DFT results

Formula & Symmetry & lab value & Theory & Remark & Total magnetic moment per atom [μB per atom] \\
\hline
RbBrO$_3$ & R3m & - & r²SCAN & - & 0.0 \\
CuAgTl$_2$Te$_2$ & Pmc2$_1$ & - & r²SCAN+rVV10 & - & 0.0 \\
TbPd3Ge4 & C2/m & - & r²SCAN & 4f moments left out & 0.0 \\
Be$_4$Ni$_3$Mn & I4/mmm & - & PBEsol & - & 0.2 \\
CoNaS$_2$ & C2/c & - & r²SCAN & the magnetic order is undecided & 0.0 \\
EuO & P6$_3$/mmc & EuO (NaCl type, Fm-3m): saturation moment per atom 3.4 μB (0 K) & r²SCAN+rVV10 & - & 3.5 \\
Mg$_3$Br$_4$Cl$_2$ & C2/m & - & r²SCAN+rVV10 & - & 0.0 \\
YBiSe3 & Pnma & - & PBE & - & 0.0 \\